Compound  Case  Theory  Remark  Result
Sn_Ga with added F near the a-Al2O3/a-InGaZnO4 interface  0.6 Å into the amorphous InGaZnO4 from interface 1  HISS  one site in one model; includes a wider rearrangement of the stack; not checked against measurements  binding energy (positive if bound) relative to a free F atom (charge +1 before and after) 0.81 eV; binding energy (positive if bound) relative to a free F atom (Fermi level at the VBM of amorphous InGaZnO4) 2.76 eV
oxygen-vacancy–fluorine complex near the interface of an amorphous Al2O3 film on amorphous In3GaZn2O8  0.4 Å into the amorphous In3GaZn2O8 from interface 1  r2SCAN  one site in one model; a lower structure may be missing; not checked against measurements  binding energy (positive if bound) relative to a free F atom (Fermi level at the VBM of amorphous In3GaZn2O8) 3.45 eV; binding energy (positive if bound) relative to a free F atom (Fermi level at mid-gap of amorphous In3GaZn2O8) 4.04 eV; binding energy (positive if bound) relative to a free F atom (Fermi level at the CBM of amorphous In3GaZn2O8) 4.63 eV
N on O's site with added F near the interface of amorphous SiO2 on amorphous InGaZnO4 (model 2)  6.4 Å into the amorphous InGaZnO4 from interface 1  HSE06  one site in one model; includes a wider rearrangement of the stack; an unsure charge correction; a nearby site is lower; a lower state of another sort isn't counted; not checked against measurements  binding energy (positive if bound) relative to a free F atom (charge +4 before and after) 2.41 eV; binding energy (positive if bound) relative to a free F atom (Fermi level at the VBM of amorphous InGaZnO4) 2.41 eV
Si dangling bond (backed by three C) with added F near the interface of nitrided SiO2 on the polar faces of 4H-SiC  0.7 Å into the 4H-SiC from interface 1, the Si face, (0001), of 4H-SiC against nitrided SiO2  HISS  one site in one model; the site was built around H, so may be tight; a lower structure may be missing; not checked against measurements  binding energy (positive if bound) relative to a free F atom (charge 0 before and after) 6.54 eV; binding energy (positive if bound) relative to a free F atom (Fermi level at the VBM of 4H-SiC) 4.72 eV; binding energy (positive if bound) relative to a free F atom (Fermi level at mid-gap of 4H-SiC) 6.54 eV; binding energy (positive if bound) relative to a free F atom (Fermi level at the CBM of 4H-SiC) 6.17 eV
oxygen-vacancy–fluorine complex near the interface of an amorphous HfO2 film on amorphous InGaZnO4  1.1 Å into the amorphous HfO2 from interface 1  HISS  one site in one model; a nearby site is lower; a lower state of another sort isn't counted; a lower structure may be missing; includes a wider rearrangement of the stack; not checked against measurements  binding energy (positive if bound) relative to a free F atom (Fermi level at the VBM of amorphous InGaZnO4) 3.94 eV; binding energy (positive if bound) relative to a free F atom (Fermi level at mid-gap of amorphous InGaZnO4) 5.72 eV; binding energy (positive if bound) relative to a free F atom (Fermi level at the CBM of amorphous InGaZnO4) 7.50 eV